Within rev-vdW-DF2, the reaction Ir(CO)3* + AlH3Cl* → IrH(CO)3* + AlH2Cl* on Ir(111) (remark: an earlier saddle may be higher) is found to have an Al–H distance in the transition state, breaking bond of 3.12 angstrom, an Ir-H separation at the saddle point for the nascent bond of 2.00 angstrom, an imaginary frequency of the transition state (magnitude, rigid slab) of 421 1/cm, a net QTAIM charge on the adsorbate in the transition state of 1.02 e and a zero-point energy correction to the forward activation energy of -0.06 eV.
cubic Hf2Pd (space group Fd-3m, No. 227) (r2SCAN structure) was studied in LAK + Boltzmann transport with a constant mean free path (remark: the same calculation in r2SCAN missed its lab check; it has a gap, or nearly one, in some functional, so may be no metal), where its apparent charge-carrier density from the modulus of the mean Hall constant at 295 K equals 0.624 ×10²² cm⁻³ and its Hall mobility at 295 K divided by the mean free path in nm equals 2.50 cm2/V·s.
Within LAK on r2SCAN geometries, an O atom (bonded to 2 In and 1 Ga at 2.00 to 2.15 Å) in melt-quenched amorphous InGaZnO4 (quench rate 270 K/ps) (defect-free, quenched sample 7) (remark: such values missed their lab check; a learned potential made the glass) is found to have a C_Q (e²qQ/h) of ¹⁷O of 4.96 MHz.
Within PBEsol, Ru/Cu(100) (single adatom, 3% biaxial compression) (remark: the same calculation in r2SCAN+rVV10 missed its lab check on metal adatoms) is found to have an E_ads (vs. isolated atom, negative = bound) of -4.455 eV.
Within B2GP-PLYP-D3(BJ)//ωB97X-D3(BJ), the unimolecular decomposition of F3NO(g) to NF3(g) and O(g) (remark: not checked against measurements) is found to have a BDE at 0 K of 2.89 eV.
Within binary-encounter-Bethe (BEB) theory on Hartree-Fock orbitals with an ωB97M-V threshold, gaseous TiH(NHMe)3 (name: hydridotris(methylamido)titanium) (remark: not checked against measurements; Hartree-Fock's electronic state may differ from DFT's) is found to have a ⟨σ_ion v⟩ for Maxwellian electrons at kT_e = 2 eV of 8.5e-16 m³/s, a ⟨σ_ion v⟩ for Maxwellian electrons at kT_e = 3 eV of 5.5e-15 m³/s, a ⟨σ_ion v⟩ for Maxwellian electrons at kT_e = 5 eV of 3.1e-14 m³/s and a ⟨σ_ion v⟩ for Maxwellian electrons at kT_e = 10 eV of 1.5e-13 m³/s.
a stack of 5 WSe2 monolayers arranged as AbA BaB AcA CbC BcB (sites lettered from the bottom, anions in capitals) was studied in optB86b-vdW (remark: not checked against measurements), where its difference in mean electrostatic potential at the atomic sites (layer 2 minus layer 1, counted from the bottom) equals 8.2 mV, its difference in mean electrostatic potential at the atomic sites (layer 3 minus layer 2, counted from the bottom) equals -49.9 mV, its difference in mean electrostatic potential at the atomic sites (layer 4 minus layer 3, counted from the bottom) equals -50.1 mV and its difference in mean electrostatic potential at the atomic sites (layer 5 minus layer 4, counted from the bottom) equals -9.8 mV.
Within r2SCAN+rVV10, a Hf atom (in C12H30HfN3; bonded to 3 N and C, and to 2 O of the surface) of the adsorbed product of the step O-H* + Hf(NEt2)4 → O-Hf(NEt2)3* + HNEt2 on hydroxylated monoclinic HfO2(-111), with 2.3 terminal OH and 2.3 bridging OH per nm² (coverage 0.76 per nm²) (remark: the product may have lower forms) is found to have a shortest Hf–N bond of 2.06 angstrom, a longest Hf–N bond length of 2.21 angstrom, a length of the Hf–C bond of 2.50 angstrom, a smallest r(Hf–O) to a substrate atom of 1.93 angstrom, a length of the longest bond from hafnium to surface oxygen of 2.24 angstrom and a height above the topmost non-hydrogen atom of the adsorbate-free surface of 0.9 angstrom.
splitting of chemisorbed CH3C(CH)CH2 into adsorbed CH3C(CH)CH and a hydrogen adatom on Si-terminated Mo3Si(110) was studied in harmonic transition-state theory on optB88-vdW//rev-vdW-DF2 (remark: the same calculation in rev-vdW-DF2 missed its lab check on barriers), where its log10 of the rate constant of the forward reaction in s⁻¹ at 200 °C equals 8.7, its log10 of the rate constant of the forward reaction in s⁻¹ at 300 °C equals 9.6, its log10 of the rate constant of the forward reaction in s⁻¹ at 400 °C equals 10.3 and its log10 of the reverse rate constant in s⁻¹ at 300 °C, per site at unit coverages equals 8.7.
Within scalar-relativistic LDA, a pair of neutral B and O atoms in vacuum (lowest electronic state found, head-on collision, by centre-of-mass energy) (remark: not checked against measurements) is found to have an apsis of the collision at 1000 eV of 0.1991 angstrom and an apsis of the collision at 3000 eV of 0.1052 angstrom.
Within HSE06 ΔSCF on r2SCAN geometries, a Ga atom (with a share of the trapped electrons; neighbours O at 1.85, 1.87 and 1.90 Å; nearest metal In at 2.80 Å; 1.52 Å from the defect) at an O vacancy holding one H (charge -1; as H on metal; the missing O was bonded to 2 In and 1 Ga; nearest metals Ga at 1.5 Å, In at 1.7 Å, In at 2.3 Å, Ga at 3.8 Å and In at 3.9 Å) in amorphous In-Ga-Zn-O (In:Ga:Zn = 2:1:1) (remark: not checked against measurements; a learned potential made the glass; metals trap two of the electrons, and in HSE06 such forms are almost never as stable as charge +1; without the cell's charged background, about 0.2 eV higher per unit of positive charge) is found to have a ΔEB(Ga 2p) with respect to the pristine-film Ga average of -0.29 eV.
Within r2SCAN+rVV10, (Sc, V) co-doped monoclinic ZrO2 (P21/c) with 6.25% Sc and 6.25% V on the cation sites (stress-free, one quasi-random Zr28Sc2V2O64 cell) is found to have an average AIM (Bader) charge of Sc of 2.12 e, an average AIM (Bader) charge of Zr of 2.68 e, an average AIM (Bader) charge of V of 2.36 e and an average AIM (Bader) charge of O of -1.31 e.